Computed values

formula & symmetry & case & theory & Seebeck coefficient at 900 K (doping 1e+18 per cm³) [μV/K] & Seebeck coefficient at 900 K (doping 1e+19 per cm³) [μV/K] & Seebeck coefficient at 900 K (doping 1e+20 per cm³) [μV/K] & Seebeck coefficient at 900 K (doping 1e+21 per cm³) [μV/K] \\
\hline
Zr3O3N2 & Cmcm & electrons & r2SCAN+SOC & -718 & -520 & -324 & -141 \\